Calculated properties

1. GaBNP [P3m1]: DFT (PBE) shear modulus (Hill average) 116.4 GPa, Young's modulus (Hill average) 279.5 GPa, elastic constant C11 335.1 GPa, elastic constant C12 70.97 GPa, elastic constant C13 44.03 GPa
2. CoIn2 [I4/mmm]: RPBE (remark: doubtful: it includes the strain energy of another functional's geometry) formation energy 0.3 eV per atom
3. Hf2CSi [Pmmn]: PET-MAD-S 1.6 (machine-learned potential) formation energy -0.8 eV per atom
4. BaCaF2Cl2 [P4mm], +0.8% uniaxial strain along [001]: HSE06@PBE computed band gap 6.5 eV
5. PdMoTe4 [P2/m]: rSCAN (remark: doubtful: it includes the strain energy of another functional's geometry) formation energy -0.1 eV per atom
6. K2NiF4-type Sr2ZrO4, +1.6% biaxial strain in the (001) plane: HSE06@PBE computed smallest direct gap 5.192 eV
7. Fe2CoPd [P-6m2]: rSCAN net magnetic moment 2.0 μB per atom
8. CdZnSnO4 [Pmma], -1.5% uniaxial strain along [001]: SevenNet-l3i5 (machine-learned potential) volume 13 Å³ per atom
9. Zn4Ta2O9 [P-3c1], -1.5% biaxial strain in the (0001) plane: DFT-LDA mean electron effective mass 0.57 electron masses
10. ZrTi3Si4 [Pm], +1.2% biaxial strain in the (001) plane: DFT (PBEsol) density of states within about 0.2 eV of the Fermi level 0.307 states/eV per atom, energy relative to the unstrained cell 3.647 meV/atom, mean in-plane stress, positive in tension 3.340 GPa
11. Ba2SnRuO6 [P4/mmm]: DFT (PBE) density 7.052 g/cm³, mean distance to the nearest neighbour 2.208 Å, lattice constant a 4.086 Å, lattice constant c 8.328 Å, mean distance from the Sn site to its 6 nearest neighbours 2.069 Å
12. La3Y3TaNbO14 [P1], +1.6% biaxial strain in the (001) plane: DFT (PBEsol) computed smallest direct gap 3.440 eV
13. AlB7N8 [Cmm2]: PBE+D3(BJ) lattice constant a 5.189 Å, lattice constant b 12.73 Å, lattice constant c 4.480 Å, density 2.410 g/cm³, mean distance to the nearest neighbour 1.471 Å
14. CuIn5O8 [F-43m], +1.5% uniaxial strain along [001]: r2SCAN meta-GGA density of states within about 0.4 eV of the Fermi level 0.205 states/eV per atom, energy relative to the unstrained cell 0.861 meV/atom, uniaxial stress, positive in tension 1.503 GPa
15. CoPt3Si4 [Pm], +4.5% shear strain between [010] and [001]: DFT (PBEsol) mean distance to the nearest neighbour 2.340 Å, shortest distance from Co to its first shell of neighbours 2.280 Å, longest distance from Co to its first shell of neighbours 2.924 Å
16. kieserite-type MgH2SeO5, -3% uniaxial strain along [010]: PBE+D3(BJ) computed band gap 3.3 eV
17. omega-Ta [P6/mmm]: EAM (force field) elastic constant C11 260.9 GPa, elastic constant C12 162.9 GPa, elastic constant C13 82.39 GPa, elastic constant C33 373.7 GPa, elastic constant C44 -20.34 GPa
18. Sb2Se2Te, sheet, -1.6% biaxial strain in its plane: DFT-LDA (remark: doubtful) ionization potential 5.4 eV
19. SnSi5C4Ge2 [P3m1], +1.5% biaxial strain in the (10-10) plane: PET-OMAD-S (machine-learned potential) energy relative to the unstrained cell 4.962 meV/atom, mean in-plane stress, positive in tension 3.671 GPa
20. cubic perovskite LaAlO3, +1% biaxial strain in the (111) plane: DFT (PBEsol) mean electron effective mass 0.55 electron masses
21. TaWTe8 [P422], -0.5% uniaxial strain along [001]: SevenNet-0 (machine-learned potential) (remark: doubtful: it relaxed to a cell whose proportions differ from the given one's by over 8%) volume 30 Å³ per atom
22. ordered Sc0.25Ga0.75N [P-6m2]: GFN1-xTB (tight binding) (remark: doubtful: it relaxed to a cell whose proportions differ from the given one's by over 8%) volume 12 Å³ per atom
23. L12 Cu3Au: revPBE density of states within about 0.2 eV of the Fermi level 0.279 states/eV per atom
24. Rb5AgSe3 [P-62m]: DFT-LDA computed smallest direct gap 0.757 eV